DFT results

Crystal; Theory; Stable charge state at midgap Fermi level [e]
W on S's site beside a vacancy of S across the layer in free-standing monolayer 2H-WS2; r2SCAN+rVV10; 0.00